Computed values

According to r²SCAN+rVV10, a Ga atom (in Cl5Ga2; bonded to 3 Cl, and to 3 O of the surface) of the adsorbed product of the step O-H* + Ga2Cl6 → O-Ga2Cl5* + HCl on hydroxylated α-Al2O3(0001), with 15.3 bridging OH per nm² (coverage 0.73 per nm²) (remark: the product may have lower forms) has a shortest bond length Ga-Cl of 2.20 Å, a longest bond length Ga-Cl of 2.46 Å, a shortest bond length Ga-O (to the surface) of 2.02 Å, a longest bond length Ga-O (to the surface) of 2.23 Å and a height above the adsorbate-free surface's top heavy atom of 1.5 Å.